{"compound": "Rh3SrO6", "space_group": "Cmcm", "method": "r²SCAN", "Wulff-averaged surface energy [J m-2]": 1.20, "area fraction of the dominant facet family in the Wulff shape [%]": 35, "Wulff shape flatness": 1.4, "Wulff shape elongation": 1, "degree of sphericity of the equilibrium crystal habit": 0.92, "formation energy of a 5 nm nanoparticle [eV atom⁻¹]": -1.280}
{"compound": "Al4O9B2", "space_group": "Cmc2_1", "method": "DD-r²SCANH", "E_g^dir − E_g (DD-r2SCANH) [eV]": 0.02}
{"compound": "Ga4Al5Sb9", "space_group": "C2", "method": "r²SCAN+rVV10", "G [GPa]": 33, "Young's modulus of elasticity [GPa]": 84}
{"compound": "Cu2HfI6", "space_group": "P21/c", "system": "(100) surface", "method": "r²SCAN+rVV10", "ionization energy [eV]": 5.63}
{"compound": "PtGe11O24", "space_group": "C2", "method": "r²SCANh", "mass per unit volume [g cm⁻³]": 6.94}
{"compound": "AgZnF7", "space_group": "Imma", "method": "r²SCAN+rVV10", "magnetization M [μ_B/atom]": 0.00}
{"compound": "Ga8Sb3Se8", "space_group": "P-3", "method": "HSE", "calculated direct gap E_g^dir [eV]": 1.07, "calculated electronic band gap E_g with SOC included [eV]": 0.94}
{"compound": "TaMgN2", "space_group": "P6_3/mmc", "method": "r²SCAN", "formation enthalpy [eV atom⁻¹]": -1.30}